Task: estimate the r²SCAN+rVV10 result for CoPd3 in Pm-3m.
Answer: atomic volume 14 A^3/atom

Task: estimate the SevenNet-0 (machine-learned potential) result for Br6 Hg1 La1 Na1 in P312 (external pressure of 1 GPa).
Answer: atomic volume 33 A^3/atom

Q: What does r²SCAN+D3(BJ) give for Hf2 Mo1 N4 Zr1 in Pmmm?
A: The electronic DOS in a window of about ±0.2 eV centered on the Fermi energy is 0.374 states/eV per atom.

Task: estimate the GGA-PBEsol result for As2 In4 N1 P1 in R3m (+1% axial strain in the [1$\bar{1}$00] direction) (remark: without LO-TO splitting).
Answer: highest phonon wavenumber at q = 0 (without LO–TO splitting) 492 1/cm

Q: What does rVV10 give for Ir1 Mo1 Si1 in Imma (in the MoIrAl lattice)?
A: The electronic DOS in a window of about ±0.2 eV centered on the Fermi energy is 0.576 states/eV per atom.

Task: estimate the PET-OMat-S (machine-learned potential) result for Cu4 Ni2 Sb3 Sn3 in R32 (+2% equibiaxial strain in (11$\bar{2}$0)).
Answer: atomic volume 19 A^3/atom

Q: What does PET-MAD-S 1.6 (machine-learned potential) give for In1 Li1 S2 in P3m1?
A: The E$_{form}$ is -1.1 eV per atom.

Task: estimate the PBEsol+DMFT result for Mn1 V3 in Cmmm.
Answer: largest persistent d-electron local moment in the paramagnet 0.202 μB, largest instantaneous d-shell magnetic moment 1.996 μB and quasiparticle mass renormalisation 1.296

Q: What does r²SCAN give for Au1 Pd1 Y2 in Fm$\bar{3}$m (in the Y$_{2}$RhPd lattice)?
A: The mean nearest-neighbor separation is 2.994 angstrom and the average distance from the Au site to its 8 nearest neighbors is 2.994 angstrom.

Q: What does HSE give for Hf1 O4 Ti1 in I4$_{1}$md (remark: without LO-TO splitting)?
A: The highest phonon wavenumber at q = 0 (without LO–TO splitting) is 821 1/cm.

Task: estimate the r²SCAN+SOC result for Nb2Ru2CN2 in Imm2.
Answer: E$_{form}$ -0.3 eV per atom

Q: What does HSE give for Cs4 Pb1 Sb4 Sn3 in P3m1 (-0.8% equibiaxial strain in (10$\bar{1}$0))?
A: The computed E$_{g}$^dir is 0.632 eV, the energy relative to the unstrained structure is 0.619 meV atom⁻¹ and the mean biaxial stress (tension positive) is -0.297 GPa.

Task: estimate the GGA-PBEsol result for InB4P5 in Imm2.
Answer: lowest optical-branch frequency at the BZ center (negative for an imaginary mode) 65.04 1/cm

Q: What does GGA-PBEsol give for Ti2ZnSb3 in P-4m2?
A: The elastic modulus C$_{33}$ is 183.7 GPa, the elastic modulus C$_{44}$ is 58.63 GPa, the polarization-averaged intraband plasma energy is 3.488 eV, the free-carrier plasma energy in the ab plane is 3.988 eV, the ħω_p,c is 2.167 eV and the directionally averaged resistivity–mean free path product is 16.58 10⁻¹⁶ Ω m².

Task: estimate the HSE result for Br1 Cl5 Lu1 Rb3 in P1.
Answer: computed VBM–CBM gap 6.0 eV

Task: estimate the HSE result for Sr2CaGeO in P4/mmm (remark: doubtful: the cell and its end members may not have kept one structure).
Answer: alloy formation enthalpy from the Pm$\bar{3}$m parent compounds Ca$_{3}$GeO and Sr$_{3}$GeO 22.10 meV atom⁻¹

Task: estimate the rVV10 result for SnMoS2Te2 in P-6m2.
Answer: lowest optical-branch frequency at the BZ center (negative for an imaginary mode) -47.61 1/cm

Task: estimate the r²SCAN result for Al1 N2 Sc1 in C2/m.
Answer: E$_{form}$ -1.7 eV per atom

Task: estimate the GGA-PBEsol result for Ca2 La1 O6 Ta1 in R$\bar{3}$ (in the Sr$_{2}$LaTaO$_{6}$ lattice).
Answer: static ε$_{r}$ 34
Experimentally, unstrained Ca2 La1 O6 Ta1 (P21/c) has a static permittivity of 23 (ceramic, at microwave frequency).

Task: estimate the GGA-PBEsol result for B2 C1 S1 in I$\bar{4}$2d.
Answer: bulk modulus K 222 GPa

Q: What does r²SCAN give for P2 V1 in C2/m (remark: without LO-TO splitting)?
A: The highest phonon wavenumber at q = 0 (without LO–TO splitting) is 447 1/cm.

Task: estimate the LDA result for Mo1 Ru2 Ti3 in Cmmm (remark: doubtful: it includes the strain energy of another functional's geometry).
Answer: E$_{form}$ -0.5 eV per atom

Q: What does GGA-PBEsol give for As1 Cd2 O6 Y1 in R3?
A: The reciprocal of the direction-averaged inverse hole effective mass is 2.679 m_0, the Hill shear modulus is 71.39 GPa, the isotropic Young's modulus in the Voigt–Reuss–Hill (VRH) scheme is 186.2 GPa, the elastic modulus C$_{11}$ is 298.9 GPa and the elastic modulus C$_{12}$ is 135.6 GPa.

Q: What does r²SCAN give for Cd2 Mg1 Se3 in Cmc2$_{1}$?
A: The lowest optical-branch frequency at the BZ center (negative for an imaginary mode) is 38.65 1/cm.

Q: What does GAM give for Pt3Cd in Pm-3m (-0.8% biaxial strain in the (001) plane) (remark: without LO-TO splitting)?
A: The highest phonon wavenumber at q = 0 (without LO–TO splitting) is 192 1/cm.

Task: estimate the GGA-PBEsol result for Ca1 F6 Hf1 in Fm$\bar{3}$m.
Answer: static ε$_{r}$ 6

Task: estimate the HSE result for B2 Ga2 P3 Sb1 in R3m.
Answer: E$_{form}$ -0.2 eV per atom

Task: estimate the GGA-PBEsol result for Al2 As3 Bi1 Ga2 in Fmm2.
Answer: bulk modulus K 62 GPa

Q: What does GGA-PBEsol give for Cd2 Mn1 S3 in P6$_{3}$mc (remark: not the ground state)?
A: The m$_{e}$* is 0.09 m_0.

Q: What does GGA-PBEsol give for Rh2 Si1 Zn1 in P4/mmm?
A: The elastic modulus C$_{13}$ is 182.3 GPa, the elastic modulus C$_{33}$ is 220.3 GPa, the elastic modulus C$_{44}$ is 94.95 GPa, the polarization-averaged intraband plasma energy is 5.357 eV, the free-carrier plasma energy in the ab plane is 5.022 eV and the ħω_p,c is 5.971 eV.

Q: What does r²SCAN+rVV10 give for tetradymite (Bi$_{2}$Te$_{2}$S) in R$\bar{3}$m (strained +1.12% in shear between [1$\bar{1}$00] and [0001])?
A: The mean nearest-neighbor separation is 3.015 angstrom, the minimum first-shell coordination distance d$_{min}$ of Bi is 3.004 angstrom and the longest Bi–neighbour distance in the first coordination sphere is 3.033 angstrom.

Q: What does r²SCAN+D3(BJ) give for Br2 S1 Sr2 in C2/m?
A: The highest zone-center phonon frequency of the computed cell is 233.4 1/cm.